Simulation summary

CuC4N3 [R-3c] / DFT-r2SCAN / formation enthalpy 0.57 eV/atom
Zr3Be5Zn [R32] / DFT-r2SCAN / bulk modulus K 122 GPa
Tl2Cu2SiSe4 [C2] / r2SCAN+rVV10 / crystallographic density Dx 7.15 g/cm3 / ΔE vs. competing phases 24 meV per atom / cohesive energy per atom 3.58 eV/atom
NiMn2FeO6 [P1] / DFT-r2SCAN / largest atom-resolved magnetic moment 3.65 μ_B / μ_0M_s 0.00 T / magnetic energy difference ΔE = E_other − EFM (lowest-energy other order) -181 meV per magnetic atom
KFeO2 [Pna21], transition: Néel / r2SCAN+U fit to orders / Curie–Weiss temperature ΘCW from exchange parameters fitted to magnetic orderings -1331 K / magnon bandwidth W from a fit to the energies of magnetic configurations 130 meV / spin-wave velocity (total-energy mapping) 40.4 km/s
LiMg2Si [Fm-3m] / DFT-HSE06 / net magnetic moment μ 0.00 μ_B/atom
Sc4ReRu6As6 [Im-3m] / DFT-r2SCAN / volume per atom 15.7 Å³ per atom
CsP2O4N [Pmn21] / DFT-HSE06 / theoretical Eg (direct) 6.50 eV